Calculated properties

## Rh$_2$GaB [P$\bar{3}$m1, No. 164]
DFT-r2SCAN results
E$_{form}$: -0.46 eV atom⁻¹

## Ag2AlSn3Ge3 [P-3m1]
DFT-r2SCAN results
mean atomic volume: 25.0 Å³ per atom